First-principles data

- monoclinic Sn₂Se₃S in No. 6: r2SCAN+rVV10 modulus of rigidity 20.3 GPa, E-modulus 50.6 GPa, ν 0.24, ρ_calc 5.49 g/cm3, bulk modulus −V(∂P/∂V) 24.5 GPa, universal anisotropy index (5G_V/GR + KV/KR − 6) 4.3
- Ag4Ga3 in R-3: r2SCAN volume-normalised absorption cross-section of a small spherical particle in water over 400–700 nm 11 μm²/μm³, volume-normalised absorption cross-section of a small spherical particle in water over 700–1350 nm 2.2 μm²/μm³
- monoclinic C₇H₁₅NaO₇Te in No. 4: r2SCAN+rVV10 mean atomic volume 9.1 Å^3/atom
- monoclinic Mg₃Rh₂Ga₇ in No. 15: r2SCAN mean atomic volume 17.3 Å^3/atom
- trigonal KTl₃Cr₂O₈ in No. 164: r2SCAN nearest-neighbour bond length d(Cr–O) 1.64 angstrom, nearest-neighbour bond length d(Tl–O) 2.44 angstrom, nearest-neighbour bond length d(K–O) 2.69 angstrom
- monoclinic Ta₃Nb₂In in No. 12: r2SCAN heat of formation 0.01 eV atom⁻¹
- monoclinic La₃Pt₄Al₂ in No. 12: r2SCAN real part of the dielectric constant at a wavelength of 633 nm -3.8, absorptive part ε2 of the complex permittivity for 633 nm light 13
- Rb2KOsO4 in I4/mmm: r2SCAN hole effective mass in the ab plane 28 m_0, mh* along c 24 m_0
- hexagonal IrIn₆Sb₂ in No. 189: r2SCAN+rVV10 heat of formation -0.10 eV atom⁻¹
- rhombohedral Ca₃GeN₃ in No. 148: r2SCAN abs(CQ) for Ge 10.1 MHz, position of the highest-frequency peak in the germanium NQR spectrum 1.68 MHz, EFG tensor eigenvalue Vzz for N 3.72 ×10²¹ V/m², ηQ(N) 0.73, abs(CQ) for N 1.84 MHz, position of the highest-frequency peak in the nitrogen NQR spectrum 1.71 MHz
- Ba5In4Te4Se7 in Imm2: r2SCAN+rVV10 mean Bader charge on barium atoms 1.46 e, mean Bader charge on indium atoms 0.96 e, mean Bader charge on tellurium atoms -0.81 e, mean Bader charge on selenium atoms -1.13 e
- ZnBeSe2 in Pna21: r2SCAN shifted to the HSE06 gap threshold energy for direct absorption of 1 per micrometer 3.70 eV, calculated absorption onset relative to the band gap 0.06 eV, threshold energy for direct absorption of 10 per micrometer 4.49 eV, α_dir(589 nm) 0.00 per μm, photovoltaic efficiency limit of a 0.5 μm film from direct optical transitions 0.5 %
- hexagonal Ti₇Bi₂ in No. 189: r2SCAN unscreened intraband plasma energy 1.55 eV, minimum unscreened plasma energy over polarizations 1.42 eV, lowest bulk plasmon energy 16.98 eV, solar absorptance of an opaque sample 44 %, VLT (10 nm film) 21 %, hyperbolic bandwidth 0.00 eV
- trigonal KLaPuCl₆ in No. 163: r2SCAN+rVV10 magnitude of the Pu spin magnetic moment with spin-orbit coupling 5.15 Bohr magnetons, net spin moment μS from a spin-orbit calculation 5.85 μB per formula unit
- tetragonal AgAu₆Ge in No. 123: r2SCAN heat of formation 0.06 eV atom⁻¹
- cubic La₁₂Ni₆Si in No. 204: r2SCAN mean atomic volume 27.4 Å^3/atom